| Compound | Symmetry | System | Functional | Remark | Result | experiment |
|---|---|---|---|---|---|---|
| In₆SbAs₂P₃ (101̄0) surface | P31m, trigonal | 19.5 Å film | r2SCAN | - | electron affinity (EA) 4.2 eV | - |
| PdPtGeSi | Pmc2₁, orthorhombic | - | PET-MAD-S 1.6 (machine-learned potential) | - | bulk elastic modulus 148 GPa | - |
| CsCNS | - | film with its surfaces parallel to the (100) planes, about 8 Å thick, with Te for the outermost S | PBE+D3(BJ) | - | E_vac − E_VBM 5.1 eV | - |
| AuScSi (112̄0) surface | P6̄m2, hexagonal | 4.2 Å film | PBEsol | - | D(E) averaged from about 0.2 eV below to about 0.2 eV above EF 0.853 states/eV per atom | - |
| ordered Mg₀.₃₇₅Zn₀.₆₂₅S | Pm, monoclinic | - | r2SCAN | - | a 6.719 angstrom; lattice parameter b 3.872 angstrom; c-axis lattice parameter 12.70 angstrom | - |
| SnPbO₂ | P4mm, tetragonal | freestanding sheet, 5 layers | rev-vdW-DF2 | - | cleavage energy Ecl 0.8 J m-2 | - |
| Cd₃Sc | P6₃/mmc, hexagonal | - | SevenNet-0 (machine-learned potential) | - | enthalpy of formation -0.2 eV atom⁻¹ | - |
| ordered In₀.₅Al₀.₅Sb | P3m1, trigonal | point defect Al_In⁰, 36-atom cell, from the pure elements | PBEsol | - | E_form -0.1 eV | - |
| Al₂Ga₄As₅Sb | P3m1, trigonal | point defect Asᵢ⁰, 36-atom cell, from the pure elements | PBE | - | E_form 2.0 eV | - |
| WTi (0 1 0) surface | Cmmm, orthorhombic | 13.7 Å film | PET-MAD-S 1.6 (machine-learned potential) | - | γ_surf 2.6 J m-2 | - |
| NbTiSi₄ (1 1 0) surface | F222, orthorhombic | 8.3 Å film | PBE | doubtful: it includes the strain energy of another functional's geometry | γ_surf 2.5 J m-2 | - |
| PbSbAsO₆ | P312, trigonal | - | LDA | doubtful: it includes the strain energy of another functional's geometry | enthalpy of formation -1.4 eV atom⁻¹ | - |
| ordered Sn₀.₇₅Ge₀.₂₅SSe | - | freestanding sheet | revPBE | doubtful: it includes the strain energy of another functional's geometry | enthalpy of mixing from the two-dimensional end members SnSSe and GeSSe of the same structure type 13.11 meV atom⁻¹ | - |
| Co2PtCu | Pmmm | - | PBEsol | - | V/N 12 Å³/atom | - |
| Hf₃S₅Te | - | freestanding sheet | PBEsol | - | calculated band-gap energy 0.2 eV | - |
| NiO | R-3m | neutral H interstitial, 28-atom cell, O-rich | PBEsol | - | E_form 1.5 eV | - |
| NiFe₃B₂ | Fmm2, orthorhombic | - | PET-OMat-S (machine-learned potential) | - | isotropic shear modulus μ (Hill approximation) 112.5 GPa; Young's modulus E in the Hill approximation 288.7 GPa; νH 0.282; aggregate compressional wave velocity VP 6.976 km s⁻¹; polycrystalline shear wave velocity 3.842 km s⁻¹; θD from elastic constants 613.0 K | - |
| AuBe5-type Ni₅Zr | - | - | PW91 | doubtful | D(E) averaged from about 0.4 eV below to about 0.4 eV above EF 1.085 states/eV per atom; degree of spin polarisation around EF -6.64 % | - |
| InAs | - | film with its surfaces parallel to the (110) planes, about 11 Å thick, with Sb for the outermost As | PBEsol | - | calculated band-gap energy 0.4 eV | - |
| ordered Hf₀.₈Zr₀.₂Se₂ | C2/m, monoclinic | freestanding sheet, 1 layer | PBE+D3(BJ) | - | E_vac − E_VBM 5.5 eV | - |
| Mg3ZnF8 | Immm | - | vdW-DF-cx | doubtful: it includes the strain energy of another functional's geometry | enthalpy of formation -3.3 eV atom⁻¹ | - |
| Ge₂Bi₂SeSTe₃ | Cm, monoclinic | - | PBEsol | - | V/N 29 Å³/atom | - |
| C (1 1 0) surface | Fd3̄m, cubic | 8.8 Å film, hydrogen-capped | PBEsol | - | E_vac − E_VBM 3.1 eV | - |
| Zr₂HfN₃ | P3̄m1, trigonal | - | PBE | - | enthalpy of formation -1.8 eV atom⁻¹ | - |
| MgGeP2 | I-42d | - | HSE06@PBE | - | calculated lowest direct band-gap energy E_dir 2.151 eV | MgGeP2 (sphalerite, F-43m): band gap 2.0 eV |
| BiLiBr₄ | C2/m, monoclinic | freestanding sheet, 1 layer | HSE06@PBE | - | calculated lowest direct band-gap energy E_dir 3.584 eV | - |
| NbMoN2 | Imm2 | - | r2SCAN | - | D(E) averaged from about 0.4 eV below to about 0.4 eV above EF 0.396 states/eV per atom | - |
| ZrO₂ | - | film with its surfaces parallel to the (100) planes, about 9 Å thick, with Hf for the outermost Zr | PBE | - | height difference Δz between the highest and lowest atoms 7.389 angstrom | - |
| SnSi₅ | I4̄m2, tetragonal | - | LDA | doubtful: the gap is so narrow that the bands may be inverted | directionally averaged hole effective mass (harmonic mean) 0.177 m0 | - |
| Hg₂Cd₄SSe₅ | P3m1, trigonal | point defect P_Se (site 5 of 5), 1 in 15 | PBE | - | calculated electronic gap between occupied and empty levels 0.000 eV | - |
| Zr₃S₄Se₂ | - | point defect V_Se⁰ in a sheet, 27-atom cell | PBEsol | - | vacuum work function 5.1 eV | - |
| VCl₃ | R3̄, rhombohedral | freestanding sheet, 2 layers | r2SCAN | - | net magnetization 0.5 μB/atom | - |